Calculated properties

Within HSE06, Ac2AlInTe4 (space group Pm) (remark: doubtful: it includes the strain energy of another functional's geometry) is found to have an energy of mixing from AcAlTe2 and AcInTe2 in the P21/m structure of 8.643 meV/atom.